Al4/H-Si(111), with one H on every top Si atom, lowest form found, unreacted with the surface / r²SCAN+rVV10 (remark: this method missed its lab check; rests on an intact structure that is metastable against reacting with the surface; the flat form may be barely stable, or a saddle; the flat form isn't level) / binding energy per atom against isolated adatoms (positive if bound): 1.09 eV / energy to detach one atom as an isolated adatom: 2.13 eV / energy per atom relative to the bulk metal: 1.82 eV / binding energy per atom against free atoms (positive if bound): 1.92 eV / energy to split into adsorbed clusters of 2 and 2 atoms: 2.36 eV